{"compound": "hydroxylated α-cristobalite SiO2(101) (single silanols, 4.9 OH/nm²)", "system": "band of the Si-O stretch of OH bonded to Si (the lower in wavenumber of 2 such; one mode per cell) at the reacting site after the step O-H* + Hf(MeCp)2Me(OMe) → O-Hf(MeCp)2(OMe)* + CH4, 1.6 nm² supercell", "method": "rev-vdW-DF2", "remark": "not checked against measurements; the product may have lower forms", "infrared intensity I⊥ (per cell, field perpendicular to the surface plane) [km/mol]": 65}
{"compound": "(OH + H)/Si(100)-(2×1) with one pair on every dimer and all pairs oriented alike along the row", "system": "band of the bend of OH bonded to Si (one mode per cell) at the reacting site after the step O-H* + Hf(NEtMe)4 → O-Hf(NEtMe)3* + HNEtMe, 1.2 nm² supercell", "method": "DFT (PBEsol)", "remark": "not checked against measurements; the product may have lower forms", "infrared intensity I⊥ (per cell, field perpendicular to the surface plane) [km/mol]": 21}
{"compound": "uncovered (110) face of molybdenum", "system": "band of the antisymmetric W-Cl stretch of Cl bonded to Mo and W (one mode per cell) at the reacting site after the step WCl5 → WCl4* + Cl*, 1.1 nm² supercell", "method": "r²SCAN+rVV10", "remark": "not checked against measurements; the product may have lower forms", "infrared intensity I⊥ (per cell, field perpendicular to the surface plane) [km/mol]": 0.0}
{"compound": "β-Si3N4(0001) surface terminated with 6.0 NH2 and 6.0 NH per nm²", "system": "band of the twist of CH2 bonded to two C (mixed with the twist of CH2 bonded to C and Si; one mode per cell) at the reacting site after the step N-H* + Si(nPr)(OMe)3 → N-Si(nPr)(OMe)2* + MeOH, 1.5 nm² supercell", "method": "r²SCAN+rVV10", "remark": "not checked against measurements; the product may have lower forms", "infrared intensity I⊥ (per cell, field perpendicular to the surface plane) [km/mol]": 0.1}
{"compound": "GaAs(110), with one OH on each top Ga and one H on each top As", "system": "band of the umbrella of CH3 bonded to Si (3 modes per cell) at the reacting site after the step O-H* + SiMe3(NMe2) → O-SiMe3* + HNMe2, 1.4 nm² cell", "method": "DFT (PBEsol)", "remark": "not checked against measurements; the product may have lower forms", "infrared intensity I⊥ (per cell, field perpendicular to the surface plane) [km/mol]": 14}
{"compound": "hydroxylated α-Al2O3(0001) (15.3 bridging OH/nm²)", "system": "band of the Al-O stretch of OH bonded to two Al and Hf (mixed with the C-C stretch of CH3 bonded to C; one mode per cell) at the reacting site after the step O-H* + Hf(MeCp)2Me(OMe) → O-Hf(MeCp)2(OMe)* + CH4, 1.4 nm² supercell", "method": "DFT (PBEsol)", "remark": "not checked against measurements; the product may have lower forms; rough, from few k-points", "infrared intensity per cell, sum of the two in-plane polarizations [km/mol]": 52}
{"compound": "hydroxylated m-HfO2(-111) with 2.3 terminal and 2.3 bridging OH groups per nm²", "system": "band of the bend of OH bonded to two Hf (mixed with the Hf-O stretch of OH bonded to two Hf; the 4th highest in wavenumber of 4 such; one mode per cell) at the reacting site after the step O-HfCl3* + H2O → O-HfCl2(OH)* + HCl (earlier: HfCl4 binds at O-H and loses Cl as HCl), 1.3 nm² supercell", "method": "DFT (PBEsol)", "remark": "not checked against measurements; the product may have lower forms; rough, from few k-points", "infrared intensity per cell, sum of the two in-plane polarizations [km/mol]": 120}
{"compound": "amorphous InGaZnO4 with a surface OH density of 6.9 nm⁻²", "system": "band of the bend of OH bonded to Al, Ga and In (the higher in wavenumber of 2 such; one mode per cell) at the reacting site after the step O-H* + O-AlMe2* → (O)2AlMe* + CH4 (earlier: AlMe3 monomer binds at O-H and loses Me as CH4), 1.2 nm² supercell", "method": "DFT (PBEsol)", "remark": "not checked against measurements; one small patch, and a learned potential made the glass; another conformer than in r2SCAN+rVV10; the product may have lower forms", "infrared intensity I⊥ (per cell, field perpendicular to the surface plane) [km/mol]": 20}